DFT results

formula; system; method; remark; result
amorphous SiOCN with 11 at.% H (Si₄₀O₄₀N₁₈C₁₀H₁₄ model); reaction Si-N + HCl → Si-Cl + H-N of one molecule with one Si-N bond, at one 1.69 Å bond picked for a low transition state, with the attacked Si bonded to 2 O and 2 N, and the leaving N to 1 H and 2 Si at angles of 117° and 135° to the bond; r2SCAN+rVV10; "this method missed its lab check on reaction energies; the glass is a bond-switching model; the attacked bond doesn't fully break"; ΔEr with respect to the isolated gas molecule and the empty glass host (exothermic if < 0) -0.50 eV
O-atom loss on electron ionization of gaseous PtOF₂ (products: PtF₂⁺ + O + 2 e⁻); -; r2SCAN-D4//ωB97X-D3(BJ); not checked against measurements; 0 K thermochemical limit for the reaction 14.26 eV